Computed values

| Crystal | Space group | Method | Result |
|---|---|---|---|
| fcc Zr | - | r2SCAN | elastic constant C11 113 GPa; elastic constant C12 77.7 GPa; elastic constant C44 50.7 GPa |
| VZn5 | Cmmm, no. 65 | r2SCAN | elastic constant C44 74.6 GPa; elastic constant C55 58.0 GPa; elastic constant C66 83.0 GPa |
| Na4SeO5 | P-1, no. 2 | r2SCAN | elastic constant C45 -5.6 GPa; elastic constant C46 2.0 GPa; elastic constant C56 -3.9 GPa |
| La3CoZn | C2/m, no. 12 | r2SCAN | elastic constant C46 9.5 GPa |
| Ba(OH)2·H2O | Pmc21, no. 26 | r2SCAN+rVV10 | elastic constant C11 111 GPa; elastic constant C12 36.3 GPa; elastic constant C13 40.1 GPa; elastic constant C22 57.2 GPa; elastic constant C23 29.8 GPa; elastic constant C33 44.8 GPa |
| C9H7N7 | Pc | r2SCAN+rVV10 | elastic constant C44 24.6 GPa; elastic constant C55 7.2 GPa; elastic constant C66 5.6 GPa; elastic constant C15 -0.5 GPa; elastic constant C25 -4.4 GPa; elastic constant C35 -8.2 GPa |
| Sr2Ru2Ge2C | C2/m | r2SCAN | elastic constant C44 47.4 GPa; elastic constant C55 33.4 GPa; elastic constant C66 44.2 GPa; elastic constant C15 -4.3 GPa; elastic constant C25 11.6 GPa; elastic constant C35 -22.6 GPa |
| Pt(NH3)2Cl2 | P-1, no. 2 | r2SCAN+rVV10 | elastic constant C45 0.9 GPa; elastic constant C46 -0.2 GPa; elastic constant C56 -0.8 GPa |
| Mg3TaIr4 | P4/mmm, no. 123 | r2SCAN | elastic constant C11 358 GPa; elastic constant C12 97.1 GPa; elastic constant C13 134 GPa; elastic constant C33 290 GPa; elastic constant C44 114 GPa; elastic constant C66 90.4 GPa |
| Sr3AlSi3 | C2/m | r2SCAN | elastic constant C11 65.1 GPa; elastic constant C12 26.6 GPa; elastic constant C13 19.6 GPa; elastic constant C22 85.4 GPa; elastic constant C23 21.4 GPa; elastic constant C33 119 GPa |
| IrTeSe | P3m1, no. 156 | r2SCAN+rVV10 | elastic constant C11 136 GPa; elastic constant C12 88.7 GPa; elastic constant C13 36.1 GPa; elastic constant C33 74.7 GPa; elastic constant C44 23.9 GPa; elastic constant C14 -3.1 GPa |
| BaPdBi | P63/mmc, no. 194 | r2SCAN+rVV10 | elastic constant C11 93.1 GPa; elastic constant C12 69.2 GPa; elastic constant C13 26.5 GPa; elastic constant C33 61.8 GPa; elastic constant C44 20.7 GPa |